Formula; Symmetry; Method; Result
Cs2PO3F; Pnma; r²SCAN; "mean vibrational wavenumber of the Cs sublattice 61 cm^-1; mean vibrational wavenumber of the P sublattice 617 cm^-1; mean vibrational wavenumber of the O sublattice 454 cm^-1; mean vibrational wavenumber of the F sublattice 294 cm^-1"
La2SiO5; P21/c; r²SCAN; "mean vibrational wavenumber of the La sublattice 134 cm^-1; mean vibrational wavenumber of the Si sublattice 568 cm^-1; mean vibrational wavenumber of the O sublattice 429 cm^-1"
Ca2Mg(CO3)3; P31c; r²SCAN; "mean vibrational wavenumber of the Ca sublattice 211 cm^-1; mean vibrational wavenumber of the Mg sublattice 315 cm^-1; mean vibrational wavenumber of the C sublattice 1020 cm^-1; mean vibrational wavenumber of the O sublattice 513 cm^-1"
YBiV2O8; I-4m2; r²SCAN; "mean vibrational wavenumber of the Y sublattice 172 cm^-1; mean vibrational wavenumber of the Bi sublattice 93 cm^-1; mean vibrational wavenumber of the V sublattice 422 cm^-1; mean vibrational wavenumber of the O sublattice 410 cm^-1"
BaPtTeO6; P312; r²SCAN; "mean vibrational wavenumber of the Ba sublattice 96 cm^-1; mean vibrational wavenumber of the Pt sublattice 198 cm^-1; mean vibrational wavenumber of the Te sublattice 253 cm^-1; mean vibrational wavenumber of the O sublattice 464 cm^-1"
Ce(SO4)2·4H2O; Fddd; r2SCAN+rVV10; "mean vibrational wavenumber of the Ce sublattice 153 cm^-1; mean vibrational wavenumber of the H sublattice 1639 cm^-1; mean vibrational wavenumber of the S sublattice 669 cm^-1; mean vibrational wavenumber of the O sublattice 466 cm^-1"
AuAsSe; Pca21; r2SCAN+rVV10; "mean vibrational wavenumber of the Au sublattice 101 cm^-1; mean vibrational wavenumber of the As sublattice 177 cm^-1; mean vibrational wavenumber of the Se sublattice 161 cm^-1"
Ba3SrNb2O9; P63/m; r²SCAN; "mean vibrational wavenumber of the Ba sublattice 91 cm^-1; mean vibrational wavenumber of the Sr sublattice 161 cm^-1; mean vibrational wavenumber of the Nb sublattice 254 cm^-1; mean vibrational wavenumber of the O sublattice 375 cm^-1"